First-principles data

With DFT (r2SCAN), we obtain for PdCu2Cd2 [R-3m, no. 166] a density of states within about 0.2 eV of the Fermi level of 0.295 states/eV per atom, an elastic constant C11 of 175.9 GPa, an elastic constant C12 of 98.63 GPa, an elastic constant C13 of 85.79 GPa and an elastic constant C33 of 149.7 GPa. Calculations on NiPt6In [P4/mmm, no. 123] (+2% (100) biaxial strain, out-of-plane dimension fixed) with DFT (r2SCAN) yield a mean distance to the nearest neighbour of 2.755 Å, a shortest distance from In to its first shell of neighbours of 2.815 Å and a longest distance from In to its first shell of neighbours of 2.904 Å. With hybrid DFT (HSE06), we obtain for ScAgHfS4 [Imma, no. 74] (same cell size and shape as ScAgHfSe4) a calculated band gap of 1.97 eV. Calculations on Cu5Pt7 [P3m1, no. 156] with EAM (force field) yield a bulk modulus of 185 GPa. Calculations on Rb2MoOCl5 [I4mm, no. 107] (+2% (110) biaxial strain, out-of-plane dimension fixed) with DD-r²SCANH yield a calculated band gap of 4.79 eV. With GW (G₀W₀@r²SCAN), we obtain for C2F4 [P21/c, no. 14] (P = 4 GPa) a calculated band gap of 9.28 eV. Calculations on Ag2Al [Cmmm, no. 65] (uniaxial ε_[010] = +1%, ε_⊥ = 0) with EAM (force field) (remark: doubtful: it relaxed to a cell whose proportions differ from the given one's by over 8%) yield an energy relative to the unstrained cell of 0.631 meV/atom and a uniaxial stress, positive in tension of 1.163 GPa. With r²SCAN+D3(BJ), we obtain for VPt3Se6Te2 [P3m1, no. 156] ([11-20] axis strained uniaxially by -2%) a volume of 21.7 Å³ per atom. With DFT-PBEsol, we obtain for CoIrGe2 [P21, no. 4] a density of states within about 0.2 eV of the Fermi level of 0.373 states/eV per atom. Calculations on Ta2Mo5 [I4/mmm, no. 139] with DFT (LDA) yield a calculated band gap of 0.00 eV. With PET-OMAD-S (machine-learned potential), we obtain for In3AlP2Sb2 [P3m1] (+0.5% biaxial strain in the (10-10) plane) a volume of 28.4 Å³ per atom. Calculations on NaHTe [P4/nmm, no. 129] with HSE06+D3 yield an onset of strong absorption (10 per μm) of 4.454 eV, a reflectance at 589 nm of 11.15 %, a refractive index at 589 nm of 2.003, an extinction coefficient at 589 nm of 0.000, a refractive index at 193 nm of 2.460 and an extinction coefficient at 193 nm of 2.239.